DFT results

compound & system & method & remark & harm. freq. [cm⁻¹] \\
\hline
SiO2(101) (α-cristobalite, 4.9 single silanols/nm²) & band of the O-H stretch of OH bonded to Hf (the highest in wavenumber of 3 such; one mode per cell) at the reacting site before the step Hf-O-H* + Zr(NMe2)4 → Hf-O-Zr(NMe2)3* + HNMe2 (earlier: HfCl4 binds at O-H and loses Cl as HCl, then H2O replaces the grafted group's Cl with OH, releasing HCl (three times)), 1.6 nm² cell & rev-vdW-DF2 & such values missed their lab check in r2SCAN+rVV10 & 3804 \\